First-principles data

Task: estimate the r²SCAN result for rhombohedral Al₂B₃P₄As (R3m).
Answer: average volume per atom 15.5 A^3/atom

Task: estimate the PBEsol result for rhombohedral HfMnF₆ (R3̄).
Answer: average volume per atom 17.1 A^3/atom

Task: estimate the PET-OMAD-S (machine-learned potential) result for orthorhombic BiHf₂Sc₂As (Imma).
Answer: G_Hill 30.07 GPa, E_VRH 81.27 GPa, highest phonon frequency at q = 0 for the cell used in the calculation 234.2 cm⁻¹, energy of mixing ΔE_mix (reference states: ScHfBi and ScHfAs, both in space group P4/nmm) 44.63 meV/atom, Poisson's ratio νH in the Hill approximation 0.351 and aggregate compressional wave velocity VP 3.732 km s⁻¹

Task: estimate the r²SCAN+SOC result for rhombohedral Sn₂Zn₂LaMg₂ (R3̄m).
Answer: DOS near EF (about ±0.2 eV) 0.275 states/eV per atom